First-principles data

At the PBEsol ΔSCF on r²SCAN+rVV10 geometries level, a surface O atom (bonded to 2 Al, and to Si of the adsorbate; 0.4 Å above the adsorbate-free surface's top heavy atom) beside reacted SiMe3F (split into C2H6FSi (on Al and O) and CH3 (on Al)) on bare α-Al₂O₃ (0001) substrate (areal coverage of 0.73 per square nanometer) (remark: its lab check passed, but had no case like this; other products may be lower) shows a BE(O 1s) relative to E_vac of the surface prior to adsorption (single-line experimental calibration) of 536.91 eV and an O 1s binding energy shift relative to the substrate peak of 1.44 eV.